First-principles data

WC gives a magnesium-for-manganese substitution in Al1 Co4 Ge1 Mn2 (#166) (substituted fraction x = 1/8) a density of states within about 0.4 eV of the Fermi level of 0.570 states/eV per atom, a spin polarisation near the Fermi level of 60.75 %, a net spin moment of the cell of 31.12 μB and a largest spin moment on one atom of 2.907 μB.